Simulation summary

amorphous In-Ga oxide (In:Ga = 1:1), Ga atom (bonded to 4 O at 1.81 to 1.88 Å), defect-free, quenched sample 2 by r2SCAN with semicore states (remark: such values missed their lab check; a learned potential made the glass) → C_Q (e²qQ/h) of ⁷¹Ga 16.2 MHz
ZrBeSi (P6_3/mmc, hexagonal), at the r2SCAN equilibrium geometry by PBEsol + Boltzmann transport with a constant mean free path (remark: the same calculation in r2SCAN missed its lab check) → effective carrier density derived from the magnitude of the averaged Hall coefficient at 295 K 0.567 ×10²² cm⁻³, Hall mobility per nm of mean free path at 295 K 2.67 cm2/V·s
Al(EtCp)Cl adsorbed on Al/Ir-terminated IrAl(110) by rev-vdW-DF2 → net charge of the adsorbed species by Bader analysis 0.28 e, change in work function due to adsorption of one adsorbate per 1.02 nm² -0.51 eV, largest harmonic frequency of the adsorbed species 3066 cm^-1
the aqueous equilibrium [Ba(H2O)9]²⁺ + C2H3O2⁻ ⇌ [Ba(C2H3O2)(H2O)7]⁺ + 2 H2O, ligand, in any protonation state: acetate by ωB97M-V/SMD//B3LYP-D4 with 12 explicit outer waters (remark: this method missed its lab check; the method's mean absolute error on like measurements is 1.8 log units) → lg K for complex formation at 25 °C -0.2, ΔG°_rxn(25 °C) 1.0 kJ mol⁻¹
the gas-phase reaction GeH3(NiPr2) → GeH3(NHiPr) + propene by ωB97M-V//PBE0-D3(BJ) (remark: not checked against measurements) → reaction enthalpy at 298 K 62.0 kJ mol⁻¹, reaction Gibbs energy, Δ_rG, at T = 298 K and p = 1 bar 6 kJ mol⁻¹, reaction Gibbs energy, Δ_rG, at T = 500 K and p = 1 bar -33 kJ mol⁻¹, reaction Gibbs energy, Δ_rG, at T = 700 K and p = 1 bar -71 kJ mol⁻¹
OH* → H* + O* on Pt(111) by optB88-vdW//rev-vdW-DF2 (remark: not checked against measurements) → ΔE_rxn (species adsorbed separately) 0.04 eV
IrCl(CO)3 adsorbed on Si-terminated IrSi(011) (axes b < a < c) by detailed balance with unit sticking on r2SCAN+rVV10//rev-vdW-DF2 (remark: the same calculation in rev-vdW-DF2 missed its lab check on binding energies; some starts fell apart, so it may be short-lived) → desorption rate constant at 200 °C, log10(k/s⁻¹) -17.9, desorption rate constant at 300 °C, log10(k/s⁻¹) -11.7, desorption rate constant at 400 °C, log10(k/s⁻¹) -7.3
Si(001)-(2×1) with all other surface sites capped by H, reaction Si3H8(g) → SiH(SiH3)2* + H* (dissociative adsorption) at the two atoms of one dimer (bare Si and bare Si), lateral cell area of 2.36 nm² by transition-state theory on HSE06-D3(BJ)//r2SCAN+rVV10 (remark: r2SCAN+rVV10 missed its lab check on barriers) → log10 of the rate in s⁻¹ per unoccupied site for gas-phase reactant at 1 Torr crossing the barrier at 400 °C 4.6, log10 of the rate in s⁻¹ per unoccupied site for gas-phase reactant at 1 Torr crossing the barrier at 600 °C 3.7, log10 of the rate in s⁻¹ per unoccupied site for gas-phase reactant at 1 Torr crossing the barrier at 800 °C 3.3, log10 of the rate in s⁻¹ per unoccupied site for gas-phase reactant at 1 Torr crossing the barrier at 1000 °C 3.0, log10 k (s⁻¹) for barrier crossing from the adsorbed state, 400 °C 10.9, log10 k (s⁻¹) for barrier crossing from the adsorbed state, 600 °C 11.4
RhAl (Pm-3m, cubic), free-standing (110) nanofilm (thickness 2.95 nm), 14 atomic layers thick, [001] transport direction, T = 300 K by PBEsol on rescaled r2SCAN geometries (remark: not checked against measurements) → conductance per unit width in the ballistic limit (Fermi energy shifted by -0.2 eV) 17.6 G₀/nm, conductance per unit width in the ballistic limit (Fermi energy shifted by -0.1 eV) 18.4 G₀/nm, conductance per unit width in the ballistic limit (Fermi energy shifted by +0.1 eV) 20.0 G₀/nm, conductance per unit width in the ballistic limit (Fermi energy shifted by +0.2 eV) 22.0 G₀/nm
monoclinic HfO2, S-on-O substitution, charge +3, spin 1/2, on the O site with 3 Hf at a mean 2.08 Å, about C1 symmetry, nucleus: O with 3 Hf at 2.06 to 2.15 Å, 2.53 Å from the atom with the most spin by r2SCAN on HSE06 geometries (remark: this charge is never the stable one) → electric quadrupole interaction constant eQV_zz/h of O-17 1.22 MHz, atomic spin population (Voronoi partitioning) 0.093 electrons
wurtzite-structure AlN with 25% of its cation sites occupied by Y, zero stress, one Al36Y12N48 special quasirandom structure (SQS), single-domain by r2SCAN meta-GGA (remark: the same calculation in r2SCAN+rVV10 missed its lab check) → piezoelectric charge coefficient (d33) 11.6 pm/V, piezoelectric charge coefficient (d31) -5.0 pm/V, piezoelectric charge coefficient (d15) -4.6 pm/V, effective d33,f of a film clamped by its substrate, along c 7.11 pm/V
zinc-blende AlAs, Zn at an interstitial site, +2 charge state, 1 × 10²⁰ defects per cm³, excluding phonon scattering by free carriers by HSE06 (partly with r2SCAN force constants) + T-matrix and Boltzmann transport (remark: the same calculation in r2SCAN missed its lab check on dopants that give free carriers; the defect's scattering is probably a little low) → lattice thermal conductivity suppression (1 − κ_L/κ_L,0) at 300 K 62 %, added lattice thermal resistivity Δ(1/κ_L) at 300 K 16 m K/kW
α-Ga2O3 (R-3c), Na on Ga's site, in the growth that favours it most, with chemical potentials relative to the elements of -2.51 eV for Na and -3.53 eV for Ga by r2SCAN with HSE06 band edges + a polaron self-interaction correction (remark: not checked against measurements) → formation energy in the -1 charge state with the Fermi level at the valence band maximum 5.57 eV
tetragonal (P42/nmc) HfO2 with Al on 6.25% of the cation sites and compensating vacancies on 1.56% of the O sites, clamped to the polar phase's (001) plane at -2% biaxial strain, in its own lowest orientation, one quasi-random Hf30Al2O63 cell by r2SCAN meta-GGA (remark: the same calculation in r2SCAN+rVV10 missed its lab check; the tetragonal cell is distorted, and is tetragonal only on average) → ε_r^S (static, mean) 26.3, static ε_33^S/ε_0 (axis 3 along both the film normal and the fourfold axis) 20.1, lowest eigenvalue of the clamped static dielectric tensor 19.7, intermediate principal static dielectric constant at constant strain 27.9, highest principal component of the static clamped-strain permittivity 31.2
amorphous SiO2 with 2.1 OSiMe3 and 2.1 OH per nm², etch step (*O)3Si(OH) + HCl(g) → (*O)2SiCl(OH) + *OH (HCl breaking the Si-O back bond), at the Si that starts bonded to O at 1.61, O at 1.61, O at 1.62 and O at 1.65 Å, whose 1.65 Å bond breaks, 1.45 nm² cell by transition-state theory on RPBE//r2SCAN+rVV10 (remark: r2SCAN+rVV10 missed its lab check on barriers; one patch of a glass that a learned potential made; one site of one small amorphous model; the reference surface relaxed to a lower form) → log10 of the forward rate per vacant site (s⁻¹) from the gas at a reactant partial pressure of 1 Torr and 25 °C -39.1, log10 of the forward rate per vacant site (s⁻¹) from the gas at a reactant partial pressure of 1 Torr and 250 °C -21.4, log10 of the forward rate per vacant site (s⁻¹) from the gas at a reactant partial pressure of 1 Torr and 600 °C -11.9
OH- and NH-terminated β-Si3N4(0001) (6.0 OH/nm², 6.0 NH/nm²), reaction Ru(PhEt)(Et-chd) → RuC8H12(H)* + C8H10* (addition of the surface's N-H to its Et-chd ligand and its Ru, with what it took from the surface in brackets, in which further bonds part too; Ru(PhEt)(Et-chd) = (1-ethyl-1,4-cyclohexadiene)(ethylbenzene)ruthenium), surface cell area 1.50 nm², p = 10 Pa by transition-state theory on HSE06-D3(BJ)//r2SCAN+rVV10 (remark: r2SCAN+rVV10 missed its lab check on sticking probabilities; a by-product's leaving isn't counted; a higher saddle may lie on the way; a lower path may exist; a spin crossing wasn't calculated; other bonds change too; the path runs on past a lower product; the product can fall back, so it assumes a further step that takes 1 s; the slab has a lower form; with estimated vibrations) → log10(r_net / s⁻¹) per site at 150 °C, competing reactions neglected -25.0, log10(r_net / s⁻¹) per site at 250 °C, competing reactions neglected -23.2, log10(r_net / s⁻¹) per site at 350 °C, competing reactions neglected -22.0, log10(r_net / s⁻¹) per site at 450 °C, competing reactions neglected -21.1
OH-terminated amorphous Al2O3 (7.2 OH nm⁻²), reaction O-H* + SiMe3(NMe2) → O-SiMe3* + HNMe2 (SiMe3(NMe2) = (dimethylamino)trimethylsilane), slab cell with a surface area of 1.11 nm² by ωB97M-V//r2SCAN+rVV10 (remark: r2SCAN+rVV10 missed its lab check on barriers; a higher saddle may lie on the way; one patch of a glass that a learned potential made; the saddle may be that of another motion; the slab has a lower form) → activation energy from the adsorbed state 0.87 eV, saddle-point energy relative to the isolated reactants -0.43 eV
gas-phase dissociation V(NMe2) → V + NMe2 by PBE0-D3(BJ)//ωB97X-D3(BJ) (remark: not checked against measurements; a ground state's spin is unsure) → bond dissociation energy at 0 K 3.30 eV
adlayer of MoCp on Mo/Si-terminated tetragonal MoSi2(110), lateral cell area: 1.25 nm² by RPBE//rev-vdW-DF2 (remark: not checked against measurements; lies above a mixture of thinner and denser layers in rev-vdW-DF2) → average formation energy per adsorbate at a coverage of 1.6 nm⁻², relative to bulk Mo and gas-phase CH4 and H2 6.23 eV
2H-MoS2 (P63/mmc) with As on 6.25% of the S sites (2.3×10²¹ cm⁻³), bulk layered crystal, periodic array of neutral dopants, at the undoped r2SCAN+rVV10 lattice, no spin-orbit coupling by LAK on r2SCAN+rVV10 geometries (remark: not checked against measurements) → calculated E_g (undoped host) 1.080 eV
single Ti atom on suspended single-layer 1T-ZrS2 with one V_S in the top face by r2SCAN+rVV10 (remark: this method missed its lab check; a lower state that displaces an atom of the sheet isn't counted; a site away from the opening is lower) → E_ads at the most favorable site, referenced to the isolated atom, positive for binding 4.77 eV, lowest-energy-site energy with respect to bulk titanium 0.10 eV, relative energy of the deepest site (zero: adatom on pristine sheet) -0.18 eV
O vacancy in the vicinity of the a-InGa3Zn2O8/a-Al2O3 interface, 0.7 Å into the amorphous Al2O3 from interface 1, total charge +1, reaction: H in the O vacancy → the vacancy + H on a nearby anion by r2SCAN meta-GGA (remark: one path at one site in one model; only H's modes are counted; not checked against measurements) → zero-point energy correction to the forward activation energy, with hydrogen -0.079 eV, zero-point vibrational energy (ZPVE) correction to the forward barrier height, deuterium case -0.056 eV, zero-point shift of the backward barrier, protium -0.160 eV, ZPE correction to the reverse activation energy (D) -0.114 eV, ΔZPE of reaction for H 0.082 eV, reaction ZPE change, products minus reactants, with D 0.058 eV
non-crystalline In–Ga–Zn oxide with [In]:[Ga]:[Zn] = 2:1:1, O atom (bonded to 1 In and 3 Zn; 3.74 Å from the defect) at an O vacancy (charge 0; the missing O was bonded to 2 In and 1 Ga; nearest metals Ga at 1.6 Å, In at 1.7 Å, In at 2.2 Å, Zn at 3.8 Å and In at 3.9 Å) by r2SCAN meta-GGA (remark: such values missed their lab check; a learned potential made the glass) → ¹⁷O quadrupolar coupling constant C_Q 4.39 MHz, asymmetry parameter η of the electric field gradient tensor 0.54
(Zn, Zr)-codoped w-AlN with Zn on 16.7% and Zr on 16.7% of cation sites, (0001) layer biaxially strained by 0%, one Al32Zn8Zr8N48 quasirandom cell, no configurational averaging by DFT (PBEsol) (remark: the same calculation in HSE06 missed its lab check) → calculated E_g (counting any defect levels) 1.83 eV